Simulation summary

Crystal & System & Functional & Remark & Log10 of the uptake rate on Ru(0001) over that on SiO2 (150 °C) \\
\hline
clean (0001) surface of ruthenium in comparison with amorphous SiO₂ bearing 4.1 OH per square nanometer & initial uptake of bis(2,4-dimethylpentadienyl)ruthenium after the inhibitor acetic acid (100 Pa; a layer with a one-molecule gap in each cell wherever it stays), precursor at 10 Pa & transition-state theory on optB88-vdW//r2SCAN+rVV10 (no better than guessing on published processes) & r2SCAN+rVV10 missed its lab check on sticking probabilities; first steps on ideal surfaces, not a film's selectivity; one patch of a glass that a learned potential made; the slab has a lower form; this approach missed its lab check on selectivity; uptake on Ru(0001) is rough; uptake on SiO2 may be too low & -2.4 \\